Computed values

With DFT-HSE06, we obtain for a Si vacancy near the interface of SiO2 on Si(001) (model 3) (3.3 Å into the Si from interface 2, at a site bonded to 4 Si) (remark: one site in one model; one charge is only metastable; the defect moves or rebonds away from this site; a nearby site is lower; this method missed its lab check) a transition level above valence band of Si (+2/+1) of -0.30 eV, a transition level below conduction band of Si (+2/+1) of 1.43 eV, a transition level above valence band of amorphous SiO2 (+2/+1) of 3.85 eV and a transition level below conduction band of amorphous SiO2 (+2/+1) of 3.62 eV. Calculations on near-interface H interstitial in Si4O5N2/Si(001) (5.5 Å on the Si side of interface 1, coordinated by 2 Si at charge +1 and by 1 Si at charge -1) with DFT-HSE06 (remark: one site in one model; a metastable level; its depth differs with its charge; this method missed its lab check) yield a transition level above valence band of Si (0/-1) of 0.76 eV, a transition level below conduction band of Si (0/-1) of 0.36 eV, a transition level above valence band of amorphous Si4O5N2 (0/-1) of 3.27 eV and a transition level below conduction band of amorphous Si4O5N2 (0/-1) of 2.73 eV. Calculations on V_O near the interfaces of a HfO2/SiO2 bilayer on Si(001) (interface 2: first SiO2/HfO2 interface, depth in amorphous HfO2: 3.5 Å, nearest neighbors of site: 3 Hf) with DFT-HSE06 (remark: one site in one model; a metastable level; the glass itself may hold the carrier; a nearby site is lower; a lower state of another sort isn't counted; this method missed its lab check) yield a transition level above valence band of Si (+1/0) of 0.90 eV, a transition level below conduction band of Si (+1/0) of 0.23 eV, a transition level above valence band of amorphous SiO2 (+1/0) of 4.40 eV, a transition level below conduction band of amorphous SiO2 (+1/0) of 3.07 eV, a transition level above valence band of amorphous HfO2 (+1/0) of 4.09 eV and a transition level below conduction band of amorphous HfO2 (+1/0) of 1.47 eV. Calculations on HfO2/Si(001) interface with a nearby oxygen vacancy (interface 2 (bottom Si(001) face against a-HfO2), d = 3.2 Å into the HfO2, site bonded to 3 Hf atoms) with HISS (remark: one site in one model; the same calculation in HSE06 missed its lab check) yield a transition level above valence band of Si (+1/0) of 1.26 eV.